Calculated properties

When a 4-layer stack of H-MoTe2 in AbA BcB CbC AcA stacking (sites lettered from the bottom, anions in capitals) is calculated with r²SCAN+rVV10 (remark: not checked against measurements), the mean electrostatic potential at layer 2's atoms minus layer 1's (from the bottom) is -43.0 mV, the electron transfer upward from layer 1 to layer 2 is 1.43 ×10¹² cm⁻², the mean electrostatic potential at layer 3's atoms minus layer 2's (from the bottom) is 0.0 mV, the electron transfer upward from layer 2 to layer 3 is 0.00 ×10¹² cm⁻², the mean electrostatic potential at layer 4's atoms minus layer 3's (from the bottom) is 43.0 mV and the electron transfer upward from layer 3 to layer 4 is -1.43 ×10¹² cm⁻².
When a 4-layer WS2 nanosheet with mixed stacking (AbA BcB CbC BaB) (sites lettered from the bottom, anions in capitals) is calculated with rev-vdW-DF2 with spin-orbit coupling (remark: not checked against measurements), the mean electrostatic potential at layer 2's atoms minus layer 1's (from the bottom) is -51.8 mV, the mean electrostatic potential at layer 3's atoms minus layer 2's (from the bottom) is -0.7 mV and the mean electrostatic potential at layer 4's atoms minus layer 3's (from the bottom) is -67.7 mV.
We ran r²SCAN+rVV10 on a 5-layer stack of MoS2 in AbA BaB AcA CaC AcA stacking (sites lettered from the bottom, anions in capitals) (remark: not checked against measurements) and found that its mean electrostatic potential at layer 2's atoms minus layer 1's (from the bottom) is 7.7 mV, its electron transfer upward from layer 1 to layer 2 is -0.10 ×10¹² cm⁻², its mean electrostatic potential at layer 3's atoms minus layer 2's (from the bottom) is -55.8 mV, its electron transfer upward from layer 2 to layer 3 is 1.78 ×10¹² cm⁻², its mean electrostatic potential at layer 4's atoms minus layer 3's (from the bottom) is -1.4 mV and its electron transfer upward from layer 3 to layer 4 is -0.02 ×10¹² cm⁻².
We ran DFT-LDA on a 3-layer stack of GaSe in AbbA CaaC AccA stacking (sites lettered from the bottom, anions in capitals) (remark: not checked against measurements) and found that its mean electrostatic potential at layer 2's atoms minus layer 1's (from the bottom) is 41.2 mV and its mean electrostatic potential at layer 3's atoms minus layer 2's (from the bottom) is -10.2 mV.
When a 3-layer stack of InSe in AbbA BaaB AbbA stacking (sites lettered from the bottom, anions in capitals) is calculated with rev-vdW-DF2 (remark: not checked against measurements), the mean electrostatic potential at layer 2's atoms minus layer 1's (from the bottom) is 16.6 mV and the mean electrostatic potential at layer 3's atoms minus layer 2's (from the bottom) is -16.6 mV.
We ran optB86b-vdW on a stack of α-In2Se3-type In2S3 (fourfold side up), α-In2Se3-type In2S3 (fourfold side down) and α-In2Se3-type In2S3 (fourfold side down) (bottom to top) in AcBbA BcCaB CaAbC stacking (sites lettered from the bottom, anions in capitals) (remark: not checked against measurements; rough, as the gap is nearly or fully closed) and found that its mean electrostatic potential at layer 2's atoms minus layer 1's (from the bottom) is 133.3 mV and its mean electrostatic potential at layer 3's atoms minus layer 2's (from the bottom) is -1159.1 mV.
When a 5-layer stack of BN in Ab Bc Cb Ba Ac stacking (sites lettered from the bottom, anions in capitals) is calculated with rev-vdW-DF2 with spin-orbit coupling (remark: not checked against measurements), the mean electrostatic potential at layer 2's atoms minus layer 1's (from the bottom) is 160.9 mV, the mean electrostatic potential at layer 3's atoms minus layer 2's (from the bottom) is 8.1 mV, the mean electrostatic potential at layer 4's atoms minus layer 3's (from the bottom) is 136.9 mV and the mean electrostatic potential at layer 5's atoms minus layer 4's (from the bottom) is 108.0 mV.
When a 4-layer stack of MoSe2 in AbA BcB CbC BcB stacking (sites lettered from the bottom, anions in capitals) is calculated with r²SCAN+rVV10 (remark: not checked against measurements), the mean electrostatic potential at layer 2's atoms minus layer 1's (from the bottom) is -39.9 mV, the electron transfer upward from layer 1 to layer 2 is 1.41 ×10¹² cm⁻², the mean electrostatic potential at layer 3's atoms minus layer 2's (from the bottom) is -1.4 mV, the electron transfer upward from layer 2 to layer 3 is -0.02 ×10¹² cm⁻², the mean electrostatic potential at layer 4's atoms minus layer 3's (from the bottom) is -7.4 mV and the electron transfer upward from layer 3 to layer 4 is 0.09 ×10¹² cm⁻².